crystal & space group & case & theory & mass-weighted structural difference ΔQ = (Σ m_i ΔR_i²)^½ between charge states +1 and 0 [amu^½ Å] & maximum ionic displacement between the +1 and 0 charge states [Å] \\
\hline
monoclinic ZrO2 & P21/c & Re_{Zr} defect, M_tot = 2 μ_B at q = +1, M_tot = 3 μ_B at q = 0 & DD-r2SCAN & 4.17 & 0.43 \\